When Nb3TiN4 (Pm-3m) is calculated with DFT (r2SCAN), the net spin moment is 0.00 μB/atom. We ran r2SCAN, from the Fermi surface on Sn2GeAs2 (R-3m) and found that its average plasma frequency (r2SCAN) is 5.20 eV. When HfMg2N2 (R-3m) is calculated with r2SCAN+rVV10, the cell volume per atom is 13.4 A^3/atom. We ran r2SCAN+rVV10 on the (20-1) surface of HfTeS (P2/m) and found that its surface energy γ is 0.15 J/m². When NaAg3NiPdO6 (R3c) (temperature: 600, bands: hse06, carriers: electrons, doping: 19) is calculated with AMSET without the carriers' screening of phonons (r2SCAN's bands fitted to HSE06's, with spin-orbit coupling), the n-type carrier mobility at 600 K computed with AMSET is 30 cm² V⁻¹ s⁻¹, the AMSET-calculated n-type mobility at 600 K along the axis with the second-highest mobility is 43 cm² V⁻¹ s⁻¹, the ratio of POP to total scattering rate for electrons in the pristine crystal at T = 600 K is 80 %, the Fröhlich scattering rate for electrons in the pristine material at 600 K is 42.0 per ps, the electron drift mobility μ computed using AMSET at a carrier density of 10¹⁹ cm⁻³ and 600 K is 23 cm² V⁻¹ s⁻¹ and the n-type electrical conductivity from AMSET at a carrier density of 10¹⁹ cm⁻³ and T = 600 K is 37 S/cm. We ran r2SCAN+rVV10 on the (10-11) surface of AlGe8As (R3m) (remark: may be polar) and found that its surface energy γ is 1.22 J/m². When the (100) surface of FeYCaO4 (Cmc2_1) is calculated with r2SCAN+U (remark: may be polar), the surface energy γ is 1.94 J/m². We ran r2SCAN+U on Ti2Th2O7 (Fd-3m) and found that its computed E_gap is 1.75 eV. We ran DFT (r2SCAN) on Sb4SeS6 (P2) and found that its r2SCAN-calculated ε_inf is 9.18. When the (112) surface of TiNiP (Pnma) (no spin) is calculated with DFT (r2SCAN), the work function is 4.39 eV. When Mo2Si (I4/mcm) (spin-orbit: if heavy) is calculated with linear response in r2SCAN, the λ is 0.67. We ran DFT (r2SCAN) on Rh3Li2As (P4/nmm) and found that its phonon-limited resistivity at 300 K along the most conductive direction (r2SCAN) is 7.51 μΩ-cm.